DFT results

At the r2SCAN level, Mg₂AgAu₂ in P4/mbm, #127 shows an elastic stiffness constant C11 of 115 GPa, an elastic stiffness constant C12 of 88.7 GPa, an elastic stiffness constant C13 of 71.6 GPa, an elastic stiffness constant C33 of 81.4 GPa, an elastic stiffness constant C44 of 38.8 GPa and an elastic stiffness constant C66 of 30.1 GPa.

According to r2SCAN, Pd8Pt2Bi in C2/m has an elastic stiffness constant C46 of -6.3 GPa.

At the r2SCAN level, Y4Zr3O12 in P-1 shows an elastic stiffness constant C45 of -2.2 GPa, an elastic stiffness constant C46 of 3.0 GPa and an elastic stiffness constant C56 of 6.1 GPa.

At the r2SCAN level, SrAuIn₆ in P4/mmm, #123 shows an elastic stiffness constant C11 of 60.5 GPa, an elastic stiffness constant C12 of 38.8 GPa, an elastic stiffness constant C13 of 44.2 GPa, an elastic stiffness constant C33 of 74.0 GPa, an elastic stiffness constant C44 of 19.1 GPa and an elastic stiffness constant C66 of 16.5 GPa.